Formula & Case & Theory & Shortest Ni-Rh contact [Å] & Shortest nickel-nickel distance [Å] & net atomic charge of the Ni solute from Bader analysis [e] & Change in grain boundary normal expansion with respect to the clean boundary [Å] \\
\hline
Ni at the Σ3 (112) symmetric tilt boundary with a [1$\bar{1}$0] tilt axis in fcc rhodium & substitutional at Rh site, 5.65 solute atoms/nm² & r2SCAN & 2.48 & 2.69 & 0.20 & -0.16 \\